We ran DFT-HSE06 on substitutional B on the S site in zinc-blende ZnS (remark: this charge state isn't settled) and found that its nearest-neighbour B–Zn distance, charge state -2 is 2.01 angstrom and its boron displacement from the lattice site in the -2 charge state is 0.06 angstrom.